Computed values

Within r²SCAN+rVV10, a 3-atom Zn cluster on W(110) (lowest flat-lying form) is found to have a d_min(Zn-Zn) in the cluster of 2.64 angstrom, a minimum distance to surface W atoms of 2.56 angstrom, a qB(cluster) of -0.24 e, a net spin magnetisation of the cluster by Hirshfeld partitioning of 0.0 μB and an adhesion energy relative to the free cluster frozen in its supported geometry (positive = bound) of 5.94 eV.